tetragonal TaIrCoAl in #99, Hf at the Ta position, 1/8 substitution by optB88-vdW → density of states within about 0.4 eV of the Fermi level 0.641 states/eV per atom
tetragonal Cs2SrCdAs2 in #115 by r2SCAN → volume 36.1 Å³ per atom
rhombohedral SrCaNI in #166 by HISS → calculated smallest direct gap 3.605 eV, hole mass (harmonic mean over directions) 3.195 m_e
ZnIn2Se4 in P3m1, sheet, 1 layer by PET-OMat-S+D3(BJ) (machine-learned potential) → cleavage energy 0.52 J/m²
monoclinic FrAsSe3 in #4, neutral Fr monovacancy, 30-atom host supercell, chemical potentials taken from the elemental phases by PBEsol → formation energy 3.33 eV
trigonal Mg2Cd4S3Se3 in #156, neutral O interstitial defect, 36-atom host supercell, chemical potentials taken from the elemental phases by r²SCAN+D4 → formation energy -0.41 eV
tetragonal LaAu2GaSi (100) surface in #129, 6.5-Å-thick slab by PBEsol → surface energy 1.27 J/m²
orthorhombic Ti2NbAl3 in #65 by PBEsol (remark: without LO-TO splitting) → highest zone-center phonon 320 cm⁻¹
tetragonal Zr3S in #82 by mBEEF → density of states within about 0.4 eV of the Fermi level 0.755 states/eV per atom
rhombohedral perovskite lanthanum aluminate, Re at the Al position, 1/8 substitution by r2SCAN → lattice constant a 5.447 Å, lattice constant c 13.06 Å, mean distance from the doped site to its 6 nearest neighbours 2.040 Å, change in volume per atom 2.612 %
triclinic In4Ga3As2Sb5 in #1, neutral As monovacancy (next to 4 Ga and 2 In), supercell of 28 atoms by r2SCAN → density of states within about 0.4 eV of the Fermi level 0.419 states/eV per atom
W2CrS4Se2 in P3m1, neutral Cr interstitial, 36-atom cell by rVV10 (remark: doubtful: the moment doesn't fit the electron count, so bands are partly filled on this k-mesh) → net spin moment of the cell 5.125 μB, largest spin moment on one atom 3.776 μB
tetragonal ordered Sr0.5Ca0.5Te2 in #125 by PBEsol → shear modulus (Hill average) 21.68 GPa, Young's modulus (Hill average) 54.85 GPa, elastic constant C11 65.69 GPa, elastic constant C12 43.21 GPa, elastic constant C13 20.75 GPa
orthorhombic Zn2NI (100) surface in #62, 9.5-Å-thick slab by r²SCAN+D3(BJ)-ATM → ionization energy 5.90 eV
tetragonal TiWCu (100) surface in #129, 4.7-Å-thick slab by r2SCAN → density of states within about 0.2 eV of the Fermi level 0.883 states/eV per atom
tetragonal Ba5AuAg4 in #123 by r²SCAN+rVV10 → volume 32.5 Å³ per atom
2H delafossite silver aluminate, Pd at the Al position, 1/8 substitution by HSE06 (remark: doubtful: the k-mesh, or the interpolation on it, may be too coarse) → calculated gap between filled and empty levels 0.000 eV, net spin moment of the cell 0.500 μB, largest spin moment on one atom 0.378 μB
orthorhombic CsKCdSn in #38, neutral K monovacancy, 32-atom host supercell, chemical potentials taken from the elemental phases by PBEsol → formation energy 0.96 eV
cubic CaLaAuZn (110) surface in #216, 10.3-Å-thick slab by HISS+SOC (remark: doubtful: it includes the strain energy of another functional's geometry) → surface energy 0.79 J/m²
hexagonal V2WB6 in #191 by SCAN → density of states within about 0.4 eV of the Fermi level 0.405 states/eV per atom
rhombohedral Ca3Cu4 in #148 by HSEsol → density of states within about 0.4 eV of the Fermi level 0.380 states/eV per atom
trigonal In3AlGa2Sb6 in #157 by MACE-MPA-0 (machine-learned potential) → volume 32.9 Å³ per atom
trigonal SnPbGeBr6 in #149 by vdW-DF3-opt1 → volume 32.2 Å³ per atom
tetragonal Sr2NiH5 in #107, neutral Sr self-interstitial, supercell of 32 atoms by HSE06 (remark: doubtful) → net spin moment of the cell 3.911 μB